DFT results

## cubic diamond (carbon)
GW (G0W0@PBE) results
theoretical band gap: 5.5 eV
measured: band gap = 5.5 eV (diamond, bulk)

## Cr2Mo2CN3 (P-6m2), P-6m2 order with 20% unlike pairs
DFT (LDA) results
remark: doubtful: it includes the strain energy of another functional's geometry
enthalpy of formation: -0.7 eV/atom

## Hf2MgCaP4 (P4/mmm), +4.5% shear strain between [110] and [001]
DFT (LDA) results
DOS within ~0.2 eV of E_F: 0.234 states/eV per atom
strain energy: 5.182 meV/atom
shear stress: 2.072 GPa

## In4GaSb3As2 (Imm2), on the lattice of In4GaSb3P2
DFT-PBEsol results
average nearest-neighbour interatomic distance: 2.588 Å
average distance from the As site to its 4 nearest neighbors: 2.571 Å

## ZnCd5S6 (P3m1), +1% biaxial strain in the (0001) plane
DFT-PBE results
volume per atom: 26 Å³/atom

## Ge2Si3C3Sn2 (P3m1), +1.5% biaxial strain in the (0001) plane, other dimensions held
rev-vdW-DF2 results
average nearest-neighbour interatomic distance: 2.094 Å
minimum first-shell distance around Ge: 2.326 Å
largest Ge–ligand distance in the first coordination shell: 2.738 Å

## WSeTe, two-dimensional (2D) nanosheet, +0.8% biaxial strain in its plane
DFT-PBE results
average nearest-neighbour interatomic distance: 2.626 Å
thickness between the outermost atoms: 3.478 Å
minimum first-shell distance around Te: 2.733 Å
largest Te–ligand distance in the first coordination shell: 2.733 Å

## RhRu (C2), at 12 GPa
AM05 results
DOS within ~0.2 eV of E_F: 0.860 states/eV per atom

## MoVSe2Te2, two-dimensional (2D) nanosheet
DFT-PBE results
DOS within ~0.2 eV of E_F: 0.532 states/eV per atom
spin polarisation of the electronic states near the Fermi level: -39.31 %
maximum local spin moment: 0.763 μ_B

## rubidium auride (Pm-3m), on the lattice of CsAu
PBE+SOC results
directionally averaged hole effective mass (harmonic mean): 0.281 m_0

## Cd2Hf (P63/mmc)
SevenNet-l3i5 (machine-learned potential) results
elastic stiffness coefficient c44: 14.20 GPa

## TiScC2 (R-3m), +2% uniaxial strain along [0001]
SevenNet-l3i5 (machine-learned potential) results
volume per atom: 11 Å³/atom

## Ga2InP3 (I-4m2), -3.6% uniaxial strain along [100]
DFT-PBEsol results
remark: doubtful
total (electronic + ionic) dielectric constant: 13

## Zn2Hg2Se3Te (Pm), at 6 GPa
DFT-PBEsol results
a: 6.797 Å
b: 4.133 Å
c lattice constant: 6.843 Å
D_calc: 7.744 g/cc
average nearest-neighbour interatomic distance: 2.449 Å
minimum first-shell distance around Te: 2.553 Å

## rock-salt HfN (Fm-3m)
DFT-PBE results
elastic stiffness coefficient c44: 126.6 GPa
polycrystalline Poisson's ratio ν (Hill average): 0.249
polycrystalline P-wave velocity: 5.943 km s⁻¹
S-wave velocity of the polycrystalline material: 3.435 km s⁻¹
Debye temperature from elastic constants: 501.8 K
measured: C44 = 150 GPa (rock salt), Poisson's ratio = 0.25 (cubic), Debye temperature = 291 K (NaCl type, 298 K, diffraction, X-ray Debye-Waller factors)

## Ta2Nb3N5 (Cm)
DFT-PBE results
enthalpy of formation: -1.2 eV/atom